Simulation summary

HCl on bare alpha-MoO3(010), coverage 0.77 per nm², intact
functional: rev-vdW-DF2//r2SCAN+rVV10
remark: not checked against measurements
adsorption energy (negative if bound): -0.14 eV

AbBcA BaCcB-stacked α-In2Se3 bilayer with the fourfold-coordinated sides facing outward, sites lettered from the bottom, anions in capitals, doped by two symmetric gates, carriers at 300 K, atoms held fixed
functional: rev-vdW-DF2
remark: not checked against measurements; rough if the carriers fill a light pocket
electron chemical potential referenced to the valence band maximum (VBM) at a hole density p2D = 3×10¹³ cm⁻²: 35 meV
electron chemical potential referenced to the valence band maximum (VBM) at a hole density p2D = 1×10¹³ cm⁻²: 64 meV
electron chemical potential referenced to the valence band maximum (VBM) at a hole density p2D = 0.3×10¹³ cm⁻²: 95 meV
Fermi level relative to the conduction band minimum at an electron density of 0.3×10¹³ cm⁻²: 70 meV
Fermi level relative to the conduction band minimum at an electron density of 1×10¹³ cm⁻²: 149 meV
Fermi level relative to the conduction band minimum at an electron density of 3×10¹³ cm⁻²: 378 meV